Computed values

Crystal	Symmetry	System	Functional	Remark	Result
CoNi	Fd3̄m	-	revTPSS	doubtful: it includes the strain energy of another functional's geometry	energy relative to the R3̄m ordering 0.351 meV per atom
Nb₂GeSn	P6̄m2	-	PET-MAD-S 1.6 (machine-learned potential)	-	lowest Γ-point phonon frequency excluding acoustic modes (imaginary reported as negative) 117.1 1/cm
SnSi₂O₆	C2	+1% [001] uniaxial strain	GGA-PBEsol	-	maximum first-shell Si–neighbour separation r_max 1.638 Å; avg. transverse strain εT -0.241 %
ZrCrMo₄N₆	P3m1	-	PET-OMat-S (machine-learned potential)	-	isotropic shear modulus μ (Hill approximation) 176.6 GPa; VRH Young's modulus 439.8 GPa; elastic stiffness constant C11 433.3 GPa; elastic stiffness constant C12 156.7 GPa; elastic stiffness constant C13 207.5 GPa; elastic stiffness constant C33 645.0 GPa
Hf₃VO₈	C2/m	-	GGA-PBEsol	-	largest atomic spin magnetic moment 0.804 μB
Pb3HfTi2O9	P4mm	-	r²SCAN	doubtful: it includes the strain energy of another functional's geometry	ΔHf -2.67 eV atom⁻¹
hexagonal La₂O₃	-	-0.8% (0001) biaxial strain	TPSS	-	electron band mass 1.26 m₀
HfTiO₆	-	atomically thin sheet	GGA-PBEsol	-	⟨dNN⟩ 1.774 Å; geometric thickness (center to center of the outermost atoms) 4.566 Å; a 3.065 Å; lattice constant b 3.972 Å; mean first-shell distance at the O site 1.899 Å